Simulation summary

r2SCAN ΔSCF on r2SCAN+rVV10 geometries gives a surface Mo atom (bonded to O and 10 Mo, and to C of the adsorbate; 1.1 Å below the adsorbate-free surface's top heavy atom; one of 2 alike) beside reacted AlMe2(OiPr) (split into C4H10AlO (on Mo and O) and CH3 (on Mo)) on O(2×1)/Mo(110) with threefold-hollow adsorption at θ_O = 0.5 (at a coverage of 0.89/nm²) (remark: its lab check passed, but had no case like this; other products may be lower) a BE(Mo 3d5/2) relative to the Fermi edge with single-line experimental calibration of 227.99 eV, a Mo 3d5/2 core-level shift with respect to the substrate line of 0.09 eV, a Mo 3d5/2 XPS shift due to initial-state effects, measured from the substrate's own peak of 0.29 eV and a Mo 3d5/2 final-state shift vs. the substrate line of -0.20 eV.